## CaMg3AlO4N (space group R3m, rhombohedral)
r2SCAN meta-GGA results
net magnetization: 0.00 μB per atom

## LaCl3 (space group Cmcm, orthorhombic)
r2SCAN meta-GGA results
shear modulus: 14 GPa
Young's modulus (Y): 36 GPa

## ScTa2N2 (space group R-3m)
r2SCAN meta-GGA results
formation energy from the elements: -1.50 eV atom⁻¹

## Ti6AlGeN2 (space group R32), no spin
r2SCAN meta-GGA results
density ρ: 5.01 g/cc
cohesive energy per atom: 5.56 eV atom⁻¹
electronic density of states at the Fermi level N(E_F): 0.828 per eV per atom

## CoRh3 (space group P63/mmc, hexagonal), (30-31) surface plane
r2SCAN meta-GGA results
work function: 4.89 eV

## Ta2Re4Fe6Os (space group R-3m, rhombohedral)
r2SCAN meta-GGA results
theoretical band gap E_g: 0.00 eV

## ZrCuSiAs-type LaZnAsO (space group P4/nmm), (101) surface
r2SCAN meta-GGA results
surface energy γ: 0.85 J m-2

## Zr15WO9N16 (space group R3), neutral N vacancy, N-rich
DFT (PBEsol) results
E_form: 0.83 eV

## Fe4GaB4 (space group Immm, orthorhombic)
r2SCAN meta-GGA results
theoretical band gap E_g: 0.00 eV

## LiAlSnSiN4 (space group I-4, tetragonal)
the study of doping limits (r2SCAN, against HSE06's band edges) results
E_pin(p-type) − E_VBM: 1.62 eV
E_C − E_F at the n-type doping limit: 0.79 eV

## Sn2AsTe (space group R-3m, rhombohedral)
r2SCAN+rVV10 results
compression modulus: 37 GPa

## V2CN (space group R-3m, rhombohedral)
r2SCAN meta-GGA results
net magnetization: 0.00 μB per atom

## W2MoCl6 (space group Cmce), (100) surface
r2SCAN+rVV10 results
surface energy γ: 0.14 J m-2

## Hf4Ta5Si6N18 (space group C2/m, monoclinic)
r2SCAN meta-GGA results
compression modulus: 121 GPa

## Ag2UW2O10 (space group Pnma), (001) surface, another cut
r2SCAN meta-GGA results
surface energy γ: 0.50 J m-2

## TlLa3O6 (space group Ia-3, cubic)
r2SCAN meta-GGA results
density ρ: 6.75 g/cc
E_compound − E_competing phases: 80 meV atom⁻¹
cohesive energy per atom: 5.98 eV atom⁻¹